When NiRuF6 (space group R-3) (on the lattice of FeNiF6) is calculated with r²SCAN, the total magnetic moment per atom is 0.50 μB per atom.
We ran rev-vdW-DF2 on FeTaTe3 (space group P21/m) (no spin) and found that its a-axis lattice constant is 7.434 angstrom, its unit cell dimension b is 3.547 angstrom, its c is 10.12 angstrom, its density ρ is 8.202 g/cm3 and its mean NN distance is 2.624 angstrom.
When Zr3TiAs4 (space group P3m1) is calculated with r²SCAN, the near-Fermi-level density of states (DOS, window half-width ≈ 0.2 eV) is 0.359 states/eV per atom.
When Sc6AsN5 (space group P31m) is calculated with SevenNet-l3i5 (machine-learned potential), the B_0 is 110 GPa.